Calculated properties

| crystal | system | functional | remark | lower principal strain of the electrode to fit the film (positive if tensile) [%] | higher principal strain of the electrode to fit the film (positive if tensile) [%] |
|---|---|---|---|---|---|
| shorted capacitor of tetragonal (P42/nmc) HfO2 (100) between O-ended IrO2(100) electrodes | 8 cation planes thick, clamped to the polar phase's lattice, pseudocubic indices, fourfold axis in the plane along the polar phase's long axis, rutile IrO2 strained to fit the film, abrupt single-domain model | r2SCAN+rVV10 | not checked against measurements | -5.1 | -3.4 |
| shorted PbZr0.5Ti0.5O3-based FeCAP (P4mm phase, (001) orientation) with V(001) electrodes | 17 cation planes thick, ending in (Zr,Ti)O2, ordered alloy, bcc V strained to fit the film, abrupt single-domain model | r2SCAN+rVV10 | not checked against measurements | -5.3 | -5.3 |
| MFM capacitor of tetragonal (P4mm) PbZr0.5Ti0.5O3 (001) with its Ni-terminated NiAl(001) top and bottom electrodes shorted | 17 cation planes thick, ending in PbO, ordered alloy, CsCl-type NiAl strained to fit the film, abrupt single-domain model | r2SCAN+rVV10 | not checked against measurements | -1.3 | -1.3 |